Relaxed structures from a DFT study of the reaction CF3CO* → CCF3* + O* on Ir(111) precovered with 5.8 O per nm²

They can include metastable forms and reference structures, such as a clean host or a free molecule. Learned potentials proposed many of the starting structures, and made any amorphous part.

A slab (Ir96O6), relaxed in rev-vdW-DF2 with the first 64 atoms held:
102
Lattice="10.9144 0 0 -5.4572 9.4522 0 0 0 27.5" pbc="T T F"
Ir 1.364 0.788 6
Ir 4.093 0.788 6
Ir 6.822 0.788 6
Ir 9.55 0.788 6
Ir 0 3.151 6
Ir 2.729 3.151 6
Ir 5.457 3.151 6
Ir 8.186 3.151 6
Ir -1.364 5.514 6
Ir 1.364 5.514 6
Ir 4.093 5.514 6
Ir 6.822 5.514 6
Ir -2.729 7.877 6
Ir 0 7.877 6
Ir 2.729 7.877 6
Ir 5.457 7.877 6
Ir 0 0 8.228
Ir 2.729 0 8.228
Ir 5.457 0 8.228
Ir 8.186 0 8.228
Ir -1.364 2.363 8.228
Ir 1.364 2.363 8.228
Ir 4.093 2.363 8.228
Ir 6.822 2.363 8.228
Ir -2.729 4.726 8.228
Ir 0 4.726 8.228
Ir 2.729 4.726 8.228
Ir 5.457 4.726 8.228
Ir -4.093 7.089 8.228
Ir -1.364 7.089 8.228
Ir 1.364 7.089 8.228
Ir 4.093 7.089 8.228
Ir 0 1.575 10.456
Ir 2.729 1.575 10.456
Ir 5.457 1.575 10.456
Ir 8.186 1.575 10.456
Ir -1.364 3.938 10.456
Ir 1.364 3.938 10.456
Ir 4.093 3.938 10.456
Ir 6.822 3.938 10.456
Ir -2.729 6.301 10.456
Ir 0 6.301 10.456
Ir 2.729 6.301 10.456
Ir 5.457 6.301 10.456
Ir -4.093 8.665 10.456
Ir -1.364 8.665 10.456
Ir 1.364 8.665 10.456
Ir 4.093 8.665 10.456
Ir 1.364 0.788 12.684
Ir 4.093 0.788 12.684
Ir 6.822 0.788 12.684
Ir 9.55 0.788 12.684
Ir 0 3.151 12.684
Ir 2.729 3.151 12.684
Ir 5.457 3.151 12.684
Ir 8.186 3.151 12.684
Ir -1.364 5.514 12.684
Ir 1.364 5.514 12.684
Ir 4.093 5.514 12.684
Ir 6.822 5.514 12.684
Ir -2.729 7.877 12.684
Ir 0 7.877 12.684
Ir 2.729 7.877 12.684
Ir 5.457 7.877 12.684
Ir 0.013 0.007 14.931
Ir 2.735 0.002 14.871
Ir 5.449 0.003 14.927
Ir 8.184 0 14.874
Ir 4.094 2.345 14.928
Ir -1.361 2.361 14.943
Ir 1.364 2.367 14.874
Ir 6.823 2.363 14.872
Ir -2.724 4.722 14.942
Ir 0.002 4.725 14.873
Ir 2.726 4.702 14.914
Ir 5.459 4.719 14.875
Ir -4.078 7.091 14.931
Ir -1.359 7.087 14.871
Ir 1.351 7.09 14.914
Ir 4.092 7.085 14.876
Ir 8.19 1.528 17.126
Ir 2.733 1.571 17.133
Ir 6.796 3.944 17.125
Ir 1.418 3.954 17.143
Ir 4.046 3.951 17.132
Ir 0.054 6.324 17.143
Ir 2.719 6.277 17.059
Ir 5.407 6.303 17.065
Ir 1.367 8.595 17.123
Ir 4.082 8.602 17.067
Ir -1.353 8.656 17.132
Ir -0.056 1.52 17.196
Ir 5.384 1.519 17.218
Ir -1.437 3.882 17.196
Ir -2.791 6.253 17.197
Ir -4.144 8.619 17.2
O 6.87 0.72 18.433
O 1.391 0.801 18.441
O 0.051 3.179 18.412
O 5.436 3.209 18.434
O -1.302 5.53 18.409
O -2.692 7.878 18.436
